When MoW2 (space group C2/m) is calculated with r²SCAN+rVV10, the density of electronic states g(E) within roughly 0.2 eV on either side of the Fermi level is 0.450 states/eV per atom. When the (110) face of ordered Zr0.5Ti0.5N (space group P4/mmm) (8.9 Å film) is calculated with r2SCAN, the density of electronic states g(E) within roughly 0.2 eV on either side of the Fermi level is 0.485 states/eV per atom. When the (11-20) face of WC-type niobium nitride (5.9 Å film) is calculated with r2SCAN, the density of electronic states g(E) within roughly 0.2 eV on either side of the Fermi level is 0.586 states/eV per atom. When α-ZrSi (space group Pnma) is calculated with PBEsol, the density of electronic states g(E) within roughly 0.2 eV on either side of the Fermi level is 0.265 states/eV per atom. We ran PBEsol on the (001) surface of Ni3Sn2Sb2 (space group C2/m) (10.2 Å film) and found that its density of electronic states g(E) within roughly 0.2 eV on either side of the Fermi level is 0.480 states/eV per atom. We ran LDA on the (110) face of AlCoCu (space group F-43m) (5.8 Å film) and found that its density of electronic states g(E) within roughly 0.2 eV on either side of the Fermi level is 1.075 states/eV per atom, its spin polarisation near the Fermi level is -62.97 % and its maximum local spin moment is 1.055 Bohr magnetons. We ran PBEsol on a (110)-oriented film of lanthanum aluminum germanide (about 8 Å thick, with Ga for the outermost Al) and found that its density of electronic states g(E) within roughly 0.2 eV on either side of the Fermi level is 0.471 states/eV per atom. When the (100) face of Cu2Si2Th (space group I4/mmm) (4.1 Å film) is calculated with LDA (remark: doubtful), the density of electronic states g(E) within roughly 0.2 eV on either side of the Fermi level is 0.627 states/eV per atom. When the (001) face of AgCuSn (space group I4/mmm) (6.4 Å film) is calculated with PBE (remark: doubtful: the k-mesh, or the interpolation on it, may be too coarse), the density of electronic states g(E) within roughly 0.2 eV on either side of the Fermi level is 0.236 states/eV per atom. We ran PBE on the (100) face of FeB-type titanium monosilicide (9.8 Å film) and found that its density of electronic states g(E) within roughly 0.2 eV on either side of the Fermi level is 0.581 states/eV per atom. When a (110) film of Mn2PdNi (about 8 Å thick (on the ordered crystal's own axes)) is calculated with r2SCAN, the density of electronic states g(E) within roughly 0.2 eV on either side of the Fermi level is 0.539 states/eV per atom, the spin polarisation near the Fermi level is -40.06 % and the maximum local spin moment is 3.997 Bohr magnetons. When the (010) surface of Ag2CuSn (space group P21/m) (9.1 Å film) is calculated with LDA (remark: doubtful: the k-mesh, or the interpolation on it, may be too coarse), the density of electronic states g(E) within roughly 0.2 eV on either side of the Fermi level is 0.289 states/eV per atom. When the (010) face of CoGeNiSi (space group P21/m) (4.9 Å film) is calculated with PBE, the density of electronic states g(E) within roughly 0.2 eV on either side of the Fermi level is 0.621 states/eV per atom. When the (100) face of ordered W0.4Mo0.6 (space group C2/m) (10.5 Å film) is calculated with PBEsol, the density of electronic states g(E) within roughly 0.2 eV on either side of the Fermi level is 0.836 states/eV per atom. When CSnZr2 MAX phase is calculated with LDA, the density of electronic states g(E) within roughly 0.2 eV on either side of the Fermi level is 0.393 states/eV per atom. We ran r²SCAN+D3(BJ) on a nanosheet of MoNbS4 (space group Cm) (1 layer) and found that its density of electronic states g(E) within roughly 0.2 eV on either side of the Fermi level is 0.450 states/eV per atom. We ran PBE on the (001) face of AuCSr2 (space group Cmcm) (7.5 Å film) and found that its density of electronic states g(E) within roughly 0.2 eV on either side of the Fermi level is 1.328 states/eV per atom. When titanium disulfide (space group P-3m1) is calculated with LDA, the density of electronic states g(E) within roughly 0.2 eV on either side of the Fermi level is 0.215 states/eV per atom and the Fermi-surface average of vF is 3.602 10⁵ m/s. We ran PBE on the (110) face of GaH2LiNa (space group I4mm) (4.3 Å film) and found that its density of electronic states g(E) within roughly 0.2 eV on either side of the Fermi level is 0.157 states/eV per atom. We ran PBEsol on Ta2NbSi6 (space group C222) and found that its density of electronic states g(E) within roughly 0.2 eV on either side of the Fermi level is 0.347 states/eV per atom. When MoN2Ta (space group P3m1) is calculated with PBE, the density of electronic states g(E) within roughly 0.2 eV on either side of the Fermi level is 0.614 states/eV per atom and the Fermi-surface average of vF is 3.025 10⁵ m/s. We ran PBE on the (010) face of IrPtSi2 (space group P21/m) (3.6 Å film) and found that its density of electronic states g(E) within roughly 0.2 eV on either side of the Fermi level is 0.512 states/eV per atom. When the (11-20) face of Si2TaTi (space group P-6m2) (7.3 Å film) is calculated with PBE, the density of electronic states g(E) within roughly 0.2 eV on either side of the Fermi level is 0.741 states/eV per atom. When the (001) surface of Cu (space group Fm-3m) (7.3 Å film) is calculated with PBEsol, the density of electronic states g(E) within roughly 0.2 eV on either side of the Fermi level is 0.324 states/eV per atom. We ran PW91 on BiPb (space group P4/mmm) and found that its density of electronic states g(E) within roughly 0.2 eV on either side of the Fermi level is 0.541 states/eV per atom and its Fermi-surface average of vF is 10.99 10⁵ m/s. We ran r²SCAN+SOC on the (10-10) face of tantalum nitride (space group P63/mmc) (10.2 Å film) and found that its density of electronic states g(E) within roughly 0.2 eV on either side of the Fermi level is 0.363 states/eV per atom. We ran PBE on the (010) surface of HfZrCN (space group P21/m) (9.7 Å film) and found that its density of electronic states g(E) within roughly 0.2 eV on either side of the Fermi level is 0.371 states/eV per atom. When the (001) face of C49 titanium disilicide (7.1 Å film) is calculated with LDA, the density of electronic states g(E) within roughly 0.2 eV on either side of the Fermi level is 0.450 states/eV per atom. We ran r²SCAN+rVV10 on the (100) face of CoSi3Th (space group I4mm) (10.3 Å film) and found that its density of electronic states g(E) within roughly 0.2 eV on either side of the Fermi level is 0.376 states/eV per atom. We ran PBEsol on CNTiV (space group R3m) and found that its density of electronic states g(E) within roughly 0.2 eV on either side of the Fermi level is 0.411 states/eV per atom and its Fermi-surface average of vF is 4.373 10⁵ m/s. When CuO2Sn (space group P4mm) is calculated with PBE+D3(BJ), the density of electronic states g(E) within roughly 0.2 eV on either side of the Fermi level is 0.436 states/eV per atom and the Fermi-surface average of vF is 3.378 10⁵ m/s. We ran r2SCAN on the (10-10) face of palladosilicide (palladium silicide) (11.2 Å film) and found that its density of electronic states g(E) within roughly 0.2 eV on either side of the Fermi level is 0.243 states/eV per atom.